Computed values

Q: What does DFT-r2SCAN give for Sc3Au3Sb4 (space group I-43d)?
A: The total magnetic moment per atom is 0.00 μ_B/atom.